Computed values

- C2H4/hydroxylated α-Al2O3(0001), bridging OH density 15.3 nm⁻², coverage 0.73 per nm², intact: r²SCAN+rVV10 shortest nonbonded H···O distance between adsorbate H and surface O 2.33 angstrom, largest change in C-H bond length on adsorption 0.004 angstrom, maximum adsorption-induced C–C bond length change 0.003 angstrom
- S substituting for Cu at the metastable form of the Σ5 (310)[001] symmetric tilt grain boundary in θ-CuAl2, substituting for Cu 1.4 Å from the boundary plane, one solute atom per 0.91 nm²: DFT (r2SCAN) (remark: not checked against measurements; the solute relaxes over 1 Å off that site) segregation energy E_seg (zero: solute substituting in bulk CuAl2, negative: bound) -1.02 eV